Computed values

We ran LDA on rutile TiO2 with 2 Al for Ti and 1 O vacancy in 16 formula units (lowest arrangement found, (101) film strained 50% of the way to the lattice of MoO2, space group P1, the ideal rutile cell's axes, single domain at 0 K and fixed strain) (remark: the same calculation in r2SCAN+rVV10 missed its lab check; the rutile cell can't hold a distortion that may lower it; for one orientation of the dopants; seems to include a switch that may be irreversible; the cell is polar, so this may be a frozen ferroelectric's response; undoped rutile TiO2 comes out much too soft) and found that its secant permittivity along the film normal between ±1 MV/cm is 207, its out-of-plane induced polarization at 1 MV/cm (stiffer sense) is 10.32 μC/cm² and its stored energy density at an out-of-plane field of 1 MV/cm in the stiffer direction is 4.52 J/cm³.
We ran LDA on Ruddlesden-Popper Sr3Hf2O7 ((001) film at -2% biaxial strain, space group C2/c, the ideal Ruddlesden-Popper cell's axes a ≤ b, single domain at 0 K and fixed strain) (remark: not checked against measurements) and found that its secant permittivity along the film normal between ±1 MV/cm is 16.7, its out-of-plane induced polarization at 1 MV/cm is 1.39 μC/cm² and its energy stored per unit volume at a through-thickness field of 1 MV/cm is 0.69 J/cm³.